First-principles data

DFT-r2SCAN gives hexagonal UFe3B2 in P6/mmm a colour CIELAB (L*) of 79, a colour CIELAB (a*) of 3, a colour CIELAB (b*) of 3 and a colour CIELAB (C*) of 4.